Computed values

| Compound | Symmetry | Case | Functional | Remark | Formation energy [eV] |
|---|---|---|---|---|---|
| AlSc₇N₈ | P2/m, no. 10 | point defect V_N⁰ (site 1 of 4), vs. pure elements, 32 atoms/cell | r²SCAN+rVV10 | doubtful: it includes the strain energy of another functional's geometry | 4.3 |
| NaRb₂P | P6₃/mmc, no. 194 | point defect V_P⁰, vs. pure elements, 32 atoms/cell | DFT (LDA) | doubtful: it includes the strain energy of another functional's geometry | 2.8 |
| Al₄GaN₅ | Cm, no. 8 | point defect N_Al⁰ (site 1 of 4), vs. pure elements, 50 atoms/cell | DFT-r2SCAN | - | 10.5 |
| CuPdHf₄ | P4/mmm, no. 123 | point defect Pd_Cu⁰, vs. pure elements, 54 atoms/cell | PET-OMAD-S (machine-learned potential) | - | -1.1 |
| InLa₇ | Fm-3m, no. 225 | point defect V_In⁰, supercell of 32 atoms, under lanthanum-rich conditions | MACE-MPA-0 (machine-learned potential) | - | 1.3 |
| Sr6RhGa2 | P31m | neutral Sr vacancy (11-fold site), 27-atom cell, from the pure elements | BEEF-vdW | doubtful: it includes the strain energy of another functional's geometry | 1.2 |
| AlZn₂AgAu₄ | R-3m, no. 166 | point defect V_Au⁰ (8-fold site), vs. pure elements, 32 atoms/cell | PET-OMAD-S (machine-learned potential) | - | 0.6 |
| TeSe₂ | C2, no. 5 | point defect V_Se⁰, supercell of 24 atoms, under tellurium-rich conditions | HSE06+D3(BJ) | doubtful: it includes the strain energy of another functional's geometry | 1.6 |
| SrIr2In9 | P6/mmm | neutral In vacancy (10-fold site), 36-atom cell, from the pure elements | DFT-HSE06 | doubtful: it includes the strain energy of another functional's geometry | 1.1 |
| Ba4Ag2Ga | R-3m | neutral Ag-on-Ga antisite, 28-atom cell, from the pure elements | DFT-PBEsol | - | 0.4 |
| In₆YLa | P-6m2, no. 187 | point defect Y_In⁰ (site 2 of 2), vs. pure elements, 24 atoms/cell | DFT-r2SCAN | - | 0.1 |
| Pd₂MgAs | Pnma, no. 62 | point defect V_Mg⁰, vs. pure elements, 32 atoms/cell | DFT-PBEsol | - | 2.3 |
| Ge₆SSeTe₄ | Pm, no. 6 | point defect Se_Ge⁰ (next to 1 S), vs. pure elements, 24 atoms/cell | PET-OMAD-S (machine-learned potential) | - | 0.6 |
| La₃Se₂S | P-3m1, no. 164 | point defect V_S⁰, vs. pure elements, 24 atoms/cell | PET-OMat-S (machine-learned potential) | - | 4.8 |
| NiZr₃Hf₃Sb₂ | P31m, no. 157 | point defect Hᵢ⁰, vs. pure elements, 27 atoms/cell | SOGGA | doubtful: it includes the strain energy of another functional's geometry | -0.7 |
| Cd₅S₃Te₂ | Cm, no. 8 | point defect V_S⁰ (site 2 of 3), vs. pure elements, 30 atoms/cell | DFT-PBEsol | - | 2.7 |
| Ca2Zn2As3 | P-1 | neutral Ca vacancy (6-fold site), 28-atom cell, from the pure elements | optB88-vdW | doubtful: it includes the strain energy of another functional's geometry | 3.6 |
| PdPtSc₂ | Fm-3m, no. 225 | point defect Pd_Sc⁰, vs. pure elements, 32 atoms/cell | TM | - | 0.6 |
| Cu₁₁NiLa | P-1, no. 2 | point defect V_Cu⁰ (next to 8 Cu and 2 Ni), vs. pure elements, 26 atoms/cell | SevenNet-0 (machine-learned potential) | - | 0.9 |
| ZnSrSbF | P4/nmm, no. 129 | point defect V_Sr⁰, vs. pure elements, 32 atoms/cell | SevenNet-0+D3(BJ) (machine-learned potential) | - | 3.9 |
| Sn₂Ge₃SeTe₄ | Cm, no. 8 | point defect V_Te⁰ (site 1 of 4), vs. pure elements, 30 atoms/cell | DFT-r2SCAN | doubtful: it includes the strain energy of another functional's geometry | 2.6 |
| Zn₃Mg₄ | R-3, no. 148 | point defect Bᵢ⁰, supercell of 28 atoms, under zinc-rich conditions | PET-OMAD-S (machine-learned potential) | - | 1.7 |
| CdZn2S2Te | P3m1 | neutral Li interstitial, 24-atom cell, from the pure elements | PET-MAD-S 1.6+D3(BJ) (machine-learned potential) | - | -0.5 |
| NiIrCa | C2/m, no. 12 | point defect Ni_Ir⁰, vs. pure elements, 36 atoms/cell | optB88-vdW | doubtful: it includes the strain energy of another functional's geometry | 0.5 |
| ZrSnSe4 | - | neutral Se vacancy (site 1 of 3) in a sheet, 36-atom cell, from the pure elements | DFT (LDA) | doubtful: it includes the strain energy of another functional's geometry | 2.4 |
| Rh₂CrSe₄ | P-1, no. 2 | point defect V_Rh⁰, vs. pure elements, 28 atoms/cell | MACE-MPA-0 (machine-learned potential) | - | 0.5 |
| TaAu₃Se₄ | P-43m, no. 215 | point defect V_Au⁰, vs. pure elements, 32 atoms/cell | PET-OMat-S (machine-learned potential) | - | -0.3 |
| ZrLa₂O₅ | Cmcm, no. 63 | point defect V_O⁰ (next to 3 La and 1 Zr), vs. pure elements, 32 atoms/cell | DFT-r2SCAN | - | 6.8 |
| Zn₄Au₃Rh₂ | P-3m1, no. 164 | point defect Rh_Au⁰ (next to 6 Rh and 8 Zn), vs. pure elements, 36 atoms/cell | DFT (LDA) | doubtful: it includes the strain energy of another functional's geometry | -0.2 |
| TaFeMn₂O₆ | R3, no. 146 | point defect V_Mn⁰ (site 2 of 2), vs. pure elements, 40 atoms/cell | DFT-HSE06 | doubtful: it includes the strain energy of another functional's geometry | 3.7 |
| Co₂IrMo | P4/mmm, no. 123 | point defect V_Co⁰, vs. pure elements, 32 atoms/cell | DFT-r2SCAN | doubtful | 1.8 |
| GaRh₃Y₂Ge₄ | P-4m2, no. 115 | point defect Ga_Rh⁰ (4-fold site), vs. pure elements, 30 atoms/cell | DFT-HSE06 | doubtful: it includes the strain energy of another functional's geometry | 1.1 |